Pt-In compound Pt₂In₃ (P3̄m1)
functional: PET-OMat-S (machine-learned potential)
volume: 20.8 Å³ per atom

Ca-Ce-Ir compound Ca₂CeIr (Cmcm)
functional: HSE06
volume: 31.7 Å³ per atom